Computed values

With r²SCAN, we obtain for the (112) surface of Pt3RhNb4 in C2/m, monoclinic (terminated by Pt3RhNb4 over Pt3RhNb4) a surface energy of 2.38 J/m².
With r²SCAN, we obtain for the (010) surface of LaSi3N5 in P212121, orthorhombic (terminated by La over N, Si and N) a surface energy of 2.45 J/m².
With r2SCAN+rVV10, we obtain for the (110) surface of MgHg3Te4 in Pmn21 (ending in HgTe over HgTe, HgTe and MgTe) a surface energy of 0.23 J/m².
With r²SCAN, we obtain for the (011) surface of CuYCaS3 in Cmcm, orthorhombic (terminated by Cu over S) a surface energy of 0.58 J/m².
With r2SCAN+rVV10, we obtain for the (310) surface of Bi4Sc5Te in I4/m, tetragonal (terminated by Bi4Sc5Te over Bi4Sc5Te) a surface energy of 0.62 J/m².
With r²SCAN, we obtain for the (10-11) surface of InNaS2 in R-3m, rhombohedral (terminated by half a layer of Na over S) a surface energy of 0.51 J/m².
Calculations on the (111) surface of YTe2 in P4/nmm, tetragonal (terminated by Y over Te) with r2SCAN+rVV10 yield a surface energy of 0.45 J/m².
Calculations on the (10-11) surface of MnSrLi3N3 in R-3, rhombohedral (terminated by Li over N) with r²SCAN yield a surface energy of 1.11 J/m².
Calculations on the (112) surface of YRhPtSi2 in P4/nmm (ending in PtSi over Y2Rh2Si2) with r²SCAN yield a surface energy of 1.55 J/m².
Calculations on the (0001) surface of LiMg4Os2H13 in P63/mmc (ending in MgH3 over Os) with r²SCAN yield a surface energy of 0.52 J/m².
With r²SCAN, we obtain for the (0001) surface of La5Ge3 in P63/mcm, hexagonal (terminated by half a layer of La over La3Ge3) a surface energy of 0.80 J/m².
With r²SCAN, we obtain for the (100) surface of InBF4 in Pnma, orthorhombic (terminated by F (out of BF) over B (out of BF) and 2 F) a surface energy of 0.15 J/m².